First-principles data

Formula, Space group, System, Method, Remark, Result
FeLa2LiO6, R-3, -, HSE06, -, largest on-site spin moment 2.597 μB
Nb2Hf3Ti2C7, Imm2, -, PET-MAD-S 1.6 (machine-learned potential), -, average volume per atom 11 A^3/atom
copper aluminum oxide (CuAlO2), P3m1, -, PBE, -, enthalpy of formation -1.6 eV atom⁻¹
TaSrNO2, Ama2, -, PBEsol, -, enthalpy of formation -2.5 eV atom⁻¹
half-Heusler NiScSb, F-43m, -, r2SCAN, without LO-TO splitting, highest-frequency Γ mode without LO–TO splitting 244 1/cm
CoCdO2, R-3m, -1.2% biaxial strain in the (11-20) plane, MACE-MPA-0 (machine-learned potential), -, E(ε) − E(0) 2.732 meV atom⁻¹; mean in-plane stress σ_∥ (positive = tensile) -3.088 GPa
InAgO, P-42m, -, SevenNet-l3i5 (machine-learned potential), -, enthalpy of formation -0.3 eV atom⁻¹
Ga4InP5, R3m, -, SCAN, -, calculated band gap 1.5 eV